Calculated properties

wurtzite cadmium sulfide(10-10) slab in P63mc, film 7.3 angstroms in thickness by HSE06@PBE => calculated minimum direct band gap 2.461 eV; vs measured: bulk CdS (P63mc): band gap = 2.4 eV (bulk)
HgCdBr4 in C2/m by PBE+D3(BJ) => hole effective mass (harmonic mean over directions) 0.972 m_e